Calculated properties

Formula; Space group; Case; Method; Remark; Result
SrSnO3; Imma; -; hybrid DFT (HSE06); doubtful; direction-averaged hole mass mh (harmonic mean) 1.591 m0
chalcopyrite-type CuN2P; -; -; WC; -; direction-averaged hole mass mh (harmonic mean) 1.974 m0
Li2NbO6Ta; Imm2; -; r2SCAN+rVV10; -; direction-averaged hole mass mh (harmonic mean) 1.640 m0
Ce2HfO6; P-3m1; -3% axial strain along [0001] at fixed cross-section; DFT (PBEsol); -; "direction-averaged hole mass mh (harmonic mean) 1.684 m0; E_strained − E_unstrained 11.42 meV/atom; σ (uniaxial, tension positive) -9.878 GPa"
CdMg4S6Sn; P2/m; -; DFT (PBEsol); -; "direction-averaged hole mass mh (harmonic mean) 0.529 m0; GH 42.94 GPa; E_Hill 108.1 GPa; Poisson's ratio (Voigt–Reuss–Hill average) 0.259; polycrystalline longitudinal sound velocity 5.887 km s⁻¹"
Li2MgS4Sn; I-42m; -; DFT (r2SCAN); doubtful; direction-averaged hole mass mh (harmonic mean) 0.801 m0
C16H11IO; P1; -; r2SCAN+rVV10+SOC; -; direction-averaged hole mass mh (harmonic mean) 2.231 m0
Cl2H5N; Imm2; -; r2SCAN+rVV10; doubtful; direction-averaged hole mass mh (harmonic mean) 3.949 m0